First-principles data

When Ge2C3 in I-4m2, No. 119 (at the lattice parameters of Si2C3) is calculated with HSE06, the computed energy gap is 1.75 eV.
When Ti5SnIn2O2 in I4/mmm, No. 139 is calculated with HISS, the computed energy gap is 0.00 eV.